Computed values

formula, space group, functional, photon energy for an interband contribution of 1 to the imaginary permittivity (light polarized along the best-conducting direction or polarization-averaged) [eV], lowest plasmon resonance energy (max-conductivity or avg. polarization) [eV]
cesium thallium iodide CsTlI3, "Cm, monoclinic", "r2SCAN+rVV10, for the best-conducting or the mean polarisation", 4.10, 2.60
lithium hafnium selenide LiHfSe2, "R-3m, rhombohedral", "r2SCAN+rVV10, for the best-conducting or the mean polarisation", 2.33, 1.75
Na2Ta3O6, P6322, "r2SCAN+rVV10, for the best-conducting or the mean polarisation", 0.64, 1.06
potassium gallium arsenide KGaAs, "P4/nmm, tetragonal", "r2SCAN, for the best-conducting or the mean polarisation", 0.67, 11.58
Ti2COF, "P3m1, trigonal", "r2SCAN+rVV10, for the best-conducting or the mean polarisation", 0.54, 7.16